Simulation summary

PBEsol+D3 run on orthorhombic silver orthothiophosphate in Pmn2_1, #31 finished: orientationally averaged effective hole mass (harmonic average) = 0.917 m_e
SOGGA11 run on Mo3Ga2 in P4/mbm, on the lattice of Mo3Al2 finished: DOS near EF (about ±0.2 eV) = 0.752 states/eV per atom
DFT (LDA) run on monoclinic C10H10F6ClN2P in C2/m, #12, [100], [010] shear strain component = +4.5% (remark: doubtful: the differences between the cells may be largely numerical noise or rounding) finished: calculated bandgap energy = 4.31 eV
hybrid DFT (HSE06) run on triclinic ZrTi3B2 in P-1, #2 finished: volume per atom = 13.8 Å³/atom